First-principles data

Hg₃CdS₄ [P4̄3m], under biaxial strain of -3% in the (110) plane | GGA-PBEsol | energy relative to the unstrained cell 12.08 meV/atom | mean in-plane stress, positive in tension -2.461 GPa
AlCo₅ [P6̄2m], +2% biaxial strain parallel to (0001), zero out-of-plane strain | EAM (force field) | energy relative to the unstrained cell 10.62 meV/atom | mean in-plane stress, positive in tension 7.410 GPa
TaV2MoO6 [R3], +0.8% biaxial strain in the (0001) plane | PET-OMat-S (machine-learned potential) (remark: doubtful: it relaxed to a cell whose proportions differ from the given one's by over 8%) | energy relative to the unstrained cell 1.107 meV/atom | mean in-plane stress, positive in tension 1.865 GPa
rhombohedral graphite (carbon), uniaxially strained by +1.2% along [11̄00] | r2SCAN+rVV10 | energy relative to the unstrained cell 4.028 meV/atom | uniaxial stress, positive in tension 12.51 GPa
TiW₂S₅Te [Cm], under biaxial strain of -0.5% in the (001) plane | PET-OMat-S+D3(BJ) (machine-learned potential) | energy relative to the unstrained cell 0.352 meV/atom | mean in-plane stress, positive in tension -0.582 GPa
CdHg4SeTe4 [Imm2], -3% biaxial strain in the (001) plane | HSE | energy relative to the unstrained cell 8.690 meV/atom | mean in-plane stress, positive in tension -1.393 GPa
Al4ZrTi2O12 [R-3], +3% uniaxial strain along [11-20] | r²SCAN | energy relative to the unstrained cell 8.324 meV/atom | uniaxial stress, positive in tension 9.311 GPa
Mg₄RbSb₃ [P4/mmm], +1% strain along [001], no Poisson relaxation | SevenNet-0 (machine-learned potential) | energy relative to the unstrained cell 0.212 meV/atom | uniaxial stress, positive in tension 0.190 GPa
Zr₃Sr₄O₁₀ [I4/mmm], uniaxially strained by -1% along [110] | rigid-ion Morse (force field) | energy relative to the unstrained cell 0.886 meV/atom | uniaxial stress, positive in tension -1.898 GPa
Al₃CoW₂ [R3̄m], +3% biaxial strain parallel to (0001), zero out-of-plane strain | EAM (force field) (remark: doubtful: it relaxed to a cell whose proportions differ from the given one's by over 8%) | energy relative to the unstrained cell 32.89 meV/atom | mean in-plane stress, positive in tension 11.04 GPa
InSc3N4 [R3m], +2.4% biaxial strain in the (0001) plane | SevenNet-l3i5 (machine-learned potential) | energy relative to the unstrained cell 12.55 meV/atom | mean in-plane stress, positive in tension 5.406 GPa
Ru₃VNbSi₂ [R3m], under biaxial strain of +2% in the (0001) plane | SevenNet-0 (machine-learned potential) | energy relative to the unstrained cell 8.242 meV/atom | mean in-plane stress, positive in tension 3.902 GPa
orthorhombic tridymite (silicon(IV) oxide) [C222₁], under biaxial strain of +2.4% in the (010) plane | non-SCC DFTB (tight binding) | energy relative to the unstrained cell 1.251 meV/atom | mean in-plane stress, positive in tension 0.569 GPa
Cd₆S₂SeTe₃ [P3m1], -2.4% biaxial strain parallel to (101̄0), zero out-of-plane strain | PET-MAD-S 1.6+D3(BJ) (machine-learned potential) | energy relative to the unstrained cell 11.98 meV/atom | mean in-plane stress, positive in tension -2.795 GPa
ZnCd₄S₅ [R3m], under biaxial strain of +1.6% in the (0001) plane | PET-MAD-S 1.6 (machine-learned potential) | energy relative to the unstrained cell 3.789 meV/atom | mean in-plane stress, positive in tension 1.533 GPa
GaAg₂Au₂ [P4/mbm], -3% strain along [110], no Poisson relaxation | GGA-PBEsol (remark: doubtful) | energy relative to the unstrained cell 9.757 meV/atom
ZnCd₃S₃Te [P3m1], uniaxially strained by +2% along [112̄0] | GGA-PBEsol | energy relative to the unstrained cell 1.145 meV/atom | uniaxial stress, positive in tension 0.856 GPa
SnSe (stannous selenide), nanosheet, isotropic in-plane strain of +6% | WC | energy relative to the unstrained cell 50.99 meV/atom | mean in-plane stress, positive in tension 2.460 N/m
VNbZnO₆ [Cm], uniaxially strained by -2% along [100] | PET-OMat-S (machine-learned potential) | energy relative to the unstrained cell 1.772 meV/atom | uniaxial stress, positive in tension -2.280 GPa
Ge₃Sn₈C [P3m1], under biaxial strain of +3% in the (0001) plane | GFN1-xTB (tight binding) (remark: doubtful: it relaxed to a cell whose proportions differ from the given one's by over 8%) | energy relative to the unstrained cell 13.72 meV/atom | mean in-plane stress, positive in tension 2.526 GPa
BaSbO₃ [C2/m], +2.25% strain along [001], no Poisson relaxation | GGA-PBEsol | energy relative to the unstrained cell 4.844 meV/atom | uniaxial stress, positive in tension 4.822 GPa
HgRb₂Cs₂Sb₂ [R3̄m], +2% biaxial strain parallel to (0001), zero out-of-plane strain | PET-MAD-S 1.6 (machine-learned potential) | energy relative to the unstrained cell 2.940 meV/atom | mean in-plane stress, positive in tension 0.428 GPa
Cu₂AgScF₈ [I4̄], under biaxial strain of +3.6% in the (001) plane | MACE-MPA-0 (machine-learned potential) | energy relative to the unstrained cell 12.55 meV/atom | mean in-plane stress, positive in tension 4.306 GPa
Au2NiSn [R3m], +3.6% shear strain between [1-100] and [0001] | PET-MAD-S 1.6 (machine-learned potential) | energy relative to the unstrained cell 1.000 meV/atom | shear stress 0.471 GPa
WRu4NiAl2 [R-3m], +2.4% biaxial strain in the (10-10) plane, other dimensions held | PET-OMAD-S (machine-learned potential) | energy relative to the unstrained cell 25.29 meV/atom | mean in-plane stress, positive in tension 11.97 GPa
AlNi₂Hf₂As [I4̄2d], +2% strain along [001], no Poisson relaxation | r2SCAN+rVV10 | energy relative to the unstrained cell 5.117 meV/atom | uniaxial stress, positive in tension 4.834 GPa
Y₄GeBiSe₂ [Imma], under biaxial strain of -3% in the (001) plane | PET-MAD-S 1.6 (machine-learned potential) | energy relative to the unstrained cell 26.78 meV/atom | mean in-plane stress, positive in tension -5.924 GPa
In7P2As3Sb2 [R3m], +1.5% uniaxial strain along [0001] | GGA-PBEsol | energy relative to the unstrained cell 1.692 meV/atom | uniaxial stress, positive in tension 1.259 GPa
Hf₁₂Te₃S [P1], under biaxial strain of +2.4% in the (001) plane | r²SCAN (remark: doubtful) | energy relative to the unstrained cell 16.69 meV/atom
PoSe3 [Im-3m], +1.5% biaxial strain in the (001) plane | PET-MAD-S 1.6 (machine-learned potential) | energy relative to the unstrained cell 4.254 meV/atom | mean in-plane stress, positive in tension 1.726 GPa
Al₃PtY₄ [Pmm2], under biaxial strain of -1.5% in the (010) plane | MACE-MPA-0 (machine-learned potential) | energy relative to the unstrained cell 2.779 meV/atom | mean in-plane stress, positive in tension -1.271 GPa
Si (elemental silicon) [Ia3̄], uniaxially strained by +1.2% along [001] | GFN1-xTB (tight binding) | energy relative to the unstrained cell 1.132 meV/atom | uniaxial stress, positive in tension 1.498 GPa